DFT results

When hexagonal Ti₃Ir₂In₃ (space group P6̄2m) is calculated with DFT-PBEsol, the electronic DOS in a window of about ±0.4 eV centered on the Fermi energy is 0.536 states/eV per atom.
When orthorhombic Lu₂InF₇ (space group Cmmm) is calculated with DFT-PBEsol, the atomic volume is 16 Å³ per atom.
When the point defect Se_{Ti} in ramsdellite titania (space group Pnma) (1 in every 8 substituted) is calculated with MACE-MPA-0+D3(BJ) (machine-learned potential), the substitution energy E_sub is 7.4 eV.
We ran DFT-HSE06 on a neutral Pd vacancy (site 2 of 4) in Hf2MnPd9 (space group P4/mmm) (24-atom cell) and found that its electronic DOS in a window of about ±0.4 eV centered on the Fermi energy is 0.227 states/eV per atom, its near-E_F spin polarization is 0.37 %, its net spin magnetic moment per cell is 9.219 μB and its largest single-site spin moment (m_max) is 4.547 μB.
When the neutral point defect Ga_{Mg} (next to 4 Ga and 8 Mg) in tetragonal Mg₆GaSn (space group P4/mmm) (supercell of 32 atoms) is calculated with r²SCAN+SOC, the electronic DOS in a window of about ±0.4 eV centered on the Fermi energy is 0.348 states/eV per atom.
When the point defect Sr_{Cd} in chalcopyrite cadmium germanium arsenide (1 in every 8 substituted) is calculated with DFT-HSE06 (remark: doubtful: it includes the strain energy of another functional's geometry), the substitution energy E_sub is -0.5 eV.
We ran DFT-r2SCAN on the point defect C_{N} (next to 2 Al, 1 Ga and 3 Sc) in monoclinic Sc₂Ga₃AlN₆ (space group C2/m) (1 in every 18 substituted) and found that its substitution energy E_sub is 4.0 eV.
When the point defect Co_{Ni} (6-fold site) in trigonal Ni₂AgAl₃ (space group P3m1) (1 in every 8 substituted) is calculated with PET-OMat-S (machine-learned potential), the substitution energy E_sub is 0.3 eV.
When the neutral point defect v_{V} in hexagonal V₂W₃N₅ (space group P6̄m2) (40 atoms per supercell, pure elements as reference) is calculated with DFT-r2SCAN, the defect formation enthalpy ΔH_f is 3.0 eV.
When the neutral point defect V_{Ta} (next to 1 Al and 13 Ta) in tetragonal Ta₈Al (space group I4/mmm) (supercell of 27 atoms) is calculated with DFT-r2SCAN, the average displacement of first-nearest-neighbor atoms away from the defect site is -0.028 Å and the largest host-atom relaxation distance is 0.205 Å.
We ran DFT-PBEsol on the (110) tetragonal Ba₅Ag surface (space group P4/mmm) (8.8 Å thick layer) and found that its electronic DOS in a window of about ±0.2 eV centered on the Fermi energy is 1.539 states/eV per atom.
We ran DFT-PBEsol on the (101̄0) hexagonal FeCo₅ surface (space group P6̄2m) (3.7 Å thick layer) and found that its mean nearest-neighbour (NN) spacing is 2.330 Å, its film thickness t from the outermost nuclear positions is 2.320 Å and its minimum interatomic distance is 2.306 Å.
We ran DFT-r2SCAN on the (110) D03 Fe₃Ge surface (6.0 Å thick layer) and found that its work function Φ is 4.6 eV.
We ran PET-MAD-S 1.6 (machine-learned potential) on the neutral point defect V_{Sc} in hexagonal Sc₂NbB₆ (space group P6/mmm) (27 atoms per supercell, pure elements as reference) and found that its defect formation enthalpy ΔH_f is 4.6 eV.
We ran DFT-PBEsol on rhombohedral SrLaBiZrO₆ (space group R3) (remark: doubtful: two programs disagree under PBEsol) and found that its Debye temperature (elastic) is 322.2 K.
We ran r²SCAN+SOC on the (110) tetragonal Ta₂NbWC₄ surface (space group P4mm) (8.8 Å thick layer) (remark: doubtful: it includes the strain energy of another functional's geometry) and found that its specific surface energy is 1.5 J/m².
When the (112̄0) trigonal HfWSi₂C₄ surface (space group P3m1) (8.0 Å thick layer) is calculated with r²SCAN+SOC, the electron affinity χ is 3.9 eV.
We ran DFT-r2SCAN on BaIr2In5 (space group Immm) and found that its computed band gap E_g is 0.0 eV.
We ran DFT-HSE06 on the neutral point defect Fe_{Ga} in trigonal Fe₆Ga₂B (space group P31m) (27 atoms per supercell, pure elements as reference) (remark: doubtful: it includes the strain energy of another functional's geometry) and found that its defect formation enthalpy ΔH_f is 0.5 eV.
When RhPt2Al4 (space group C2/m) is calculated with DFT-r2SCAN, the electronic DOS in a window of about ±0.4 eV centered on the Fermi energy is 0.159 states/eV per atom.
When the point defect S_{F} in monoclinic strontium monofluorophosphate (SrPO₃F) (space group P2₁/c) (1 in every 4 substituted) is calculated with DFT (LDA), the net spin magnetic moment per cell is 1 μB and the largest single-site spin moment (m_max) is 0.429 μB.
When the neutral point defect V_{Pb} in monoclinic HPbSeBr (space group C2/m) (24 atoms per supercell, pure elements as reference) is calculated with r²SCAN+rVV10, the defect formation enthalpy ΔH_f is 2.7 eV.
When the neutral point defect Bᵢ in rhombohedral Mg₄Zn₃ (space group R3̄) (supercell of 28 atoms) is calculated with DFT-r2SCAN, the electronic DOS in a window of about ±0.4 eV centered on the Fermi energy is 0.298 states/eV per atom.
We ran optB88-vdW on a 2D sheet of scandium oxyiodide (ScOI) and found that its electron affinity χ is 4.0 eV.
When the (010) orthorhombic HgZn₂Te₃ surface (space group Imm2) (13.2 Å thick layer) is calculated with Stillinger-Weber (force field), the specific surface energy is 0.7 J/m².
We ran DFT-r2SCAN on the (110) cubic InNiSb surface (space group F4̄3m) (6.6 Å thick layer) and found that its specific surface energy is 0.7 J/m².
We ran PET-OMat-S (machine-learned potential) on the (10-10) surface of MnFeSi (space group P-62m) (21.8 Å film) and found that its specific surface energy is 2.3 J/m².
When the (110) surface of BaYAgSe3 (space group Cmcm) (12.1 Å film) is calculated with r²SCAN+rVV10, the ionization potential (IP) is 4.9 eV.
We ran r²SCAN+SOC on the (100) surface of PtBi2 (space group Pnnm) (11.2 Å film) and found that its computed band gap E_g is 0.0 eV. Experimentally, bulk PtBi2 (β, Pa-3) has a band gap of 0 eV (a metal, no gap).
When cubic KVCl₆ (space group F4̄3m) is calculated with SCAN+rVV10 (remark: doubtful), the m_e* is 2.31 mₑ.
We ran DFT-HSE06 on the point defect Hf_{Nb} in trigonal Ti₃Ta₄NbC₄ (space group P3m1) (1 in every 4 substituted) and found that its electronic DOS in a window of about ±0.4 eV centered on the Fermi energy is 0.466 states/eV per atom.
We ran DFT-HSE06 on a (110) film of VWFe2 (about 8 Å thick) and found that its work function Φ is 4.7 eV.